Compound; Symmetry; Case; Theory; Remark; Result
monoclinic (P21/c) ZrO2 with Se on 6.25% of the anion sites; -; Zr32O60Se4 supercell, zero stress; r2SCAN+rVV10; -; "mass density ρ 6.027 g/cm³; effective polar-mode frequency 315 cm^-1"
wurtzite-structure GaN with 8.33% of its cation sites occupied by In; -; (0001) film, -2% biaxial strain, one Ga44In4N48 SQS; r2SCAN+rVV10; -; "mass density ρ 6.444 g/cm³; effective frequency of polar phonons polarised perpendicular to c 573 cm^-1; effective frequency of polar phonons polarised along c 545 cm^-1"
solid Al(C16H27N2)(Me)2 (C16H27N2 has SMILES CC(C)(C)C[N-]c1ccccc1NCC(C)(C)C); -; crystal of discrete molecules packed in P-1, 2 f.u. in the primitive cell; rev-vdW-DF2; -; D_calc 1.079 g/cm³
P21/c ZrO2; -; film constrained in plane to the (001) net of the polar phase, biaxially strained by +3%, in its own energetically favored orientation; r2SCAN+rVV10; -; "mass density ρ 5.735 g/cm³; effective polar-mode frequency 342 cm^-1"
monoclinic (P21/c) ZrO2 with Y on 12.5% of the cation sites and compensating vacancies on 3.12% of the O sites, with the dopants filling adjacent cation planes in turn, normal to the polar phase's a axis; -; Zr28Y4O62 supercell, zero stress; r2SCAN+rVV10; -; "mass density ρ 5.662 g/cm³; effective polar-mode frequency 342 cm^-1"
amorphous Pd2Si (a-Pd2Si); -; generated by melt quenching; DFT (PBEsol); a learned potential made the glass; "dens. 9.29 g/cm³; volume change from the P-62m crystal with as many atoms (uncertain by 0.5 points or more) 3.4 %"
ZrO2 in the tetragonal P42/nmc phase with 6.25% germanium substitution on the cation sublattice; -; film constrained in plane to the (111) net of the polar phase, biaxially strained by +1%, own lowest-energy orientation, alloy modeled by one Zr30Ge2O64 SQS; r2SCAN+rVV10; -; "mass density ρ 5.991 g/cm³; effective polar-mode frequency 226 cm^-1"
Ca-doped m-Hf0.5Zr0.5O2 (P21/c), 3.12 cat% Ca, with 1.56% compensating O vacancies; -; film constrained in plane to the (111) net of the polar phase, biaxially strained by +2%, own lowest-energy orientation, alloy modeled by one Zr16Hf15CaO63 SQS; r2SCAN+rVV10; -; "mass density ρ 7.977 g/cm³; effective polar-mode frequency 338 cm^-1"
CoSi2 (cobalt silicide); Fm-3m, no. 225; randomly distributed Co vacancies, 5.8 defects per 100 lattice sites, i.e. 17% of the Co sublattice; DFT (PBEsol); -; "ρ_calc 4.74 g/cm³; volumetric strain with respect to the ideal crystal with an equal number of sites (error bar of at least 0.5 percentage points) -2.2 %"
solid Ta(acac)(OMe)4; -; molecular crystal, space group Pbca, Z = 8; rev-vdW-DF2; -; "D_calc 2.153 g/cm³; smallest lattice constant 7.315 angstrom; lattice constant along the cell axis of intermediate length 14.218 angstrom; largest of the lattice parameters a, b and c 23.978 angstrom"
solid Ti(O2CtBu)3(OtBu); -; P21 molecular crystal, primitive cell of 2 formula units; rev-vdW-DF2; -; "D_calc 1.213 g/cm³; lattice parameter (unique axis) 9.219 angstrom"
W; Im-3m, no. 229; random distribution of Al on the W sublattice, concentration of 12.0 per 100 host sites; DFT (PBEsol); -; "ρ_calc 17.8 g/cm³; volumetric strain with respect to the ideal crystal with an equal number of sites (error bar of at least 0.5 percentage points) -0.8 %"